DFT results

Na₂N₂H₁₈B₁₂ (space group P3̄m1); r2SCAN+rVV10 shifted to the HSE06 gap; n(E ⊥ c) at 589 nm: 1.73; refractive index nc at 589 nm: 1.72
CsAsF₆ (space group R3̄); r2SCAN shifted to the HSE06 gap; n(E ⊥ c) at 589 nm: 1.43; refractive index nc at 589 nm: 1.44
Sm(IO₃)₃·2H₂O (space group P1̄); r2SCAN+rVV10 shifted to the HSE06 gap; refractive index n at 12° from [010] (λ = 589 nm): 1.93; principal refractive index at 589 nm (44° from a): 1.97; index of refraction at 589 nm for light polarized 15° from the c-axis: 2.00
TiCsSe₃ (space group P1̄); r2SCAN+rVV10 shifted to the HSE06 gap; refractive index n at 13° from [010] (λ = 589 nm): 2.61; index of refraction at 589 nm for light polarized 9° from the c-axis: 3.27; principal refractive index at 589 nm (20° from a): 4.70
Ta₂OCl₈ (space group C2/m); r2SCAN+rVV10 shifted to the HSE06 gap; principal refractive index at 589 nm (20° from a): 1.85; real part of the refractive index for E ∥ b at 589 nm: 1.88; index of refraction at 589 nm for light polarized 32° from the c-axis: 1.97
CuFeO₅P (space group Pnma); r2SCAN+U shifted to the HSE06 gap; a-axis refractive index at 589 nm: 1.98; real part of the refractive index for E ∥ b at 589 nm: 1.94; refractive index nc at 589 nm: 1.95
Nb₃MgBi₆O₁₈ (space group P1); r2SCAN shifted to the HSE06 gap; index of refraction at 589 nm for light polarized 30° from the c-axis: 2.47; refractive index n at 12° from [010] (λ = 589 nm): 2.61; principal refractive index at 589 nm (21° from a): 2.81
Ca(SH)Br (space group P63mc); r2SCAN+rVV10 shifted to the HSE06 gap; n(E ⊥ c) at 589 nm: 1.84; refractive index nc at 589 nm: 1.82
NpNa₂Se₃ (space group C2/m); r2SCAN+rVV10 shifted to the HSE06 gap; refractive index n for 589 nm light polarised normal to (001): 2.43; refractive index n at 16° from [010] (λ = 589 nm): 2.65; principal refractive index at 589 nm (16° from a): 2.70
La6UO12 (space group R-3); r2SCAN shifted to the HSE06 gap; n(E ⊥ c) at 589 nm: 2.04; refractive index nc at 589 nm: 2.00
PmLaO₂Cl₂ (space group P4mm); r2SCAN shifted to the HSE06 gap; n(E ⊥ c) at 589 nm: 2.01; refractive index nc at 589 nm: 1.98
Mg2VNi3Bi3 (space group Cc); r2SCAN shifted to the HSE06 gap; index of refraction at 589 nm for light polarized 11° from the c-axis: 3.06; refractive index n at 34° from [010] (λ = 589 nm): 3.37; principal refractive index at 589 nm (34° from a): 3.41
C36H34N2 (space group P-1); r2SCAN+rVV10 shifted to the HSE06 gap; principal refractive index at 589 nm (62° from a): 1.66; refractive index n at 28° from [010] (λ = 589 nm): 1.98; index of refraction at 589 nm for light polarized 34° from the c-axis: 2.36
ordered Hg₀.₅Zn₀.₅Se (space group R3m); r2SCAN+rVV10 shifted to the HSE06 gap; n(E ⊥ c) at 589 nm: 2.87; refractive index nc at 589 nm: 3.09
Pb₂Mg₂RbCs₃ (space group Pm); r2SCAN shifted to the HSE06 gap; index of refraction at 589 nm for light polarized 53° from the c-axis: 2.60; real part of the refractive index for E ∥ b at 589 nm: 2.57; principal refractive index at 589 nm (37° from a): 2.15
SrLiB₃S₆ (space group Cc); r2SCAN shifted to the HSE06 gap; index of refraction at 589 nm for light polarized 13° from the c-axis: 1.87; real part of the refractive index for E ∥ b at 589 nm: 2.28; principal refractive index at 589 nm (14° from a): 2.29